Computed values

PBEsol predicts that the band of the bend of OH bonded to three La (the highest in wavenumber of 3 such; one mode per cell) at the reacting site after the step O-H* + HfCl4 → O-HfCl3* + HCl on hydroxylated hexagonal La2O3(0001) surface with 10.0 OH/nm² (cell area 1.2 nm²) (remark: such values missed their lab check in r2SCAN+rVV10; one of several forms of this termination; the product may have lower forms) has a wave number (harmonic) of 730 1/cm.